At the LAK ΔSCF on r²SCAN geometries level, an O atom (neighbours Ga at 1.83 Å (which has 4 O), Ga at 1.93 Å (5 O), Zn at 2.04 Å (4 O)) in a-InGaZnO4 obtained at a quenching rate of 3 K ps⁻¹ (quenched, defect-free, sample ID 4) (remark: not checked against measurements; a learned potential made the glass) shows a core-level O 1s binding-energy shift (relative to its element's mean in the defect-free film) of -0.25 eV. According to r²SCAN ΔSCF, an O atom (bonded to 1 Al at 1.81 Å and 3 Mo at 2.09 to 2.15 Å; 1.3 Å outside the electrode's outer plane) in a stack of Al2O3 (amorphous) between the (110) faces of two molybdenum electrodes (remark: atoms' shifts narrowly missed their lab check; one small model of the interface; the stack has a lower, rebuilt form; the shift's zero is unsure by a few tenths of an eV) has a core-level O 1s binding-energy shift (relative to the mean line 3 to 5.5 Å from the metal in the amorphous Al2O3) of -0.40 eV. At the r²SCAN ΔSCF level, an O atom (bonded to 2 Hf at 2.00 Å and 1 Ti at 2.04 Å; 2.9 Å from the defect's centre; 2.0 Å into the amorphous HfO2 from the electrode's outer plane) at O on N's site (in the electrode's outer plane) in a stack of amorphous HfO2 capacitor with TiN(001) electrodes (remark: atoms' shifts narrowly missed their lab check; one small model of the interface; the stack has a lower, rebuilt form; the shift's zero is unsure by a few tenths of an eV) shows a core-level O 1s binding-energy shift (relative to the mean line 3 to 5.5 Å from the metal in the amorphous HfO2 without the defect) of -0.41 eV. According to r²SCAN ΔSCF, an O atom (neighbours Zn at 1.91 Å (which has 4 O), Zn at 1.91 Å (4 O), In at 2.04 Å (5 O)) in amorphous 5:1:6 indium-gallium-zinc oxide (quenched, defect-free, sample ID 3) (remark: not checked against measurements; a learned potential made the glass) has a core-level O 1s binding-energy shift (relative to its element's mean in the defect-free film) of -0.02 eV. At the r²SCAN ΔSCF level, an O atom (of a hydroxyl; neighbours Zn at 2.04 Å (which has 5 O), Zn at 2.09 Å (4 O), In at 2.15 Å (6 O); H at 1.028 Å; 1.03 Å from the defect) at interstitial H (charge +1; as a hydroxyl; nearest metals Zn at 2.5 Å, Zn at 2.7 Å, In at 2.7 Å, Zn at 2.7 Å and Ga at 2.8 Å) in amorphous 1:3:6 indium-gallium-zinc oxide (remark: a learned potential made the glass; includes a lasting rearrangement of the glass; without the cell's charged background, about 0.2 eV higher per unit of positive charge) shows a core-level O 1s binding-energy shift (relative to its element's mean in the defect-free film) of 0.47 eV. At the PBEsol ΔSCF on r²SCAN+rVV10 geometries level, an O atom (in CH4O2S, which has no bond to the surface; bonded to S) of reacted MeSO3H (split into CH4O2S (with no bond to the surface) and O (on Si)) on Si(100)-2×1 surface saturated with H–Si–Si–OH dimers, all oriented the same way within a row (adsorbate coverage of 0.85 per nm²) (remark: not checked against measurements; other products may be lower) shows a core-level O 1s binding-energy shift (relative to O bonded to S in gaseous MeSO3H) of -3.12 eV. According to HSE06 ΔSCF, an O atom (bonded to 2 Si at 1.62 Å with an angle of 149°; 5.3 Å into the amorphous SiO2 from the interface) in a stack of nitrided SiO2 on Si(001) (remark: atoms' shifts narrowly missed their lab check; one small model of the interface) has a core-level O 1s binding-energy shift (relative to the mean line inside the amorphous SiO2) of 0.15 eV. At the HSE06 ΔSCF on r²SCAN geometries level, a sulfur atom occupying an oxygen lattice site (S(O)) in low quartz (silica) (charge +2, atom: O with 1 S at 1.78 Å and 2 Si at 1.80 to 1.86 Å, 1.8 Å from the defect) (remark: such values missed their lab check; metastable, as the same atoms form a lower defect) shows a core-level O 1s binding-energy shift (relative to the perfect crystal) of 4.21 eV. According to HSE06 ΔSCF on r²SCAN geometries, Se on O's site in wurtzite ZnO (space group P63mc) (charge +2, atom: O with 1 Se at 1.94 Å and 3 Zn at 2.02 to 2.12 Å, 1.9 Å from the defect) (remark: such values missed their lab check) has a core-level O 1s binding-energy shift (relative to the perfect crystal) of 2.03 eV. According to HSE06 ΔSCF on r²SCAN+rVV10 geometries, an O atom (bonded to Mo) of intact adsorbed MoO2Cl2 on bare AlN(10-10) (coverage 1.08 per nm²) (remark: not checked against measurements; partly dissociated, with a bond stretched by over 18%; at best metastable, as a reacted form is lower; less sure, as electrons probably drifted into a level that the hole pulls down) has a core-level O 1s binding-energy shift (relative to O bonded to Mo in gaseous MoO2Cl2) of -2.09 eV. At the PBEsol ΔSCF on r²SCAN+rVV10 geometries level, an O atom (in C9H17HfN2O3; bonded to O and C) of the adsorbed product of the step O-Hf(C5H5)(NMe2)2* + O3 → O-Hf(C5H5)(NMe2)(NMeCH2-OOOH)* (earlier: HfCp(NMe2)3 binds at O-H and loses NMe2 as HNMe2) on hydroxylated monoclinic HfO2(-111), with 2.3 terminal OH and 2.3 bridging OH per nm² (coverage 0.76 per nm²) (remark: not checked against measurements; the product may have lower forms; less sure, as electrons probably drifted into a level that the hole pulls down) shows a core-level O 1s binding-energy shift (relative to O bonded to O in gaseous O3) of -3.06 eV. At the r²SCAN ΔSCF on r²SCAN+rVV10 geometries level, an O atom (bonded to 2 Ge of the surface) of reacted O2 (split into 2 × O (on Ge)) on bare Ge(100) in the p(2×2) buckled-dimer reconstruction (adsorbate coverage of 0.78 per nm²) (remark: not checked against measurements; other products may be lower) shows a core-level O 1s binding-energy shift (relative to O bonded to 2 H in gaseous H2O) of -5.35 eV, an initial-state part of the O 1s shift (relative to O bonded to 2 H in gaseous H2O) of -0.34 eV and a final-state (screening) part of the O 1s shift (relative to O bonded to 2 H in gaseous H2O) of -5.01 eV.